Calculated properties

interstitial O$_{2}$ molecule in a-InGaZnO of composition In:Ga:Zn = 3:1:1, at a void-edge site hosting molecular O$_{2}$ (S = 1) at q = 0, neither O coordinated to a metal by DD-PBE0 (remark: a learned potential made the glass; not checked against measurements, and a related check on crystals missed; one site in one model) → effective correlation energy U 0.06 eV
an O vacancy near the interface of amorphous Al2O3 on amorphous InGa3Zn2O8, 3.9 Å into the amorphous InGa3Zn2O8 from interface 2, at a site bonded to 2 Ga + 1 Zn by HISS (remark: one site in one model; a lower structure may be missing; the same calculation in HSE06 missed its lab check) → effective correlation energy U (charge +1) -1.40 eV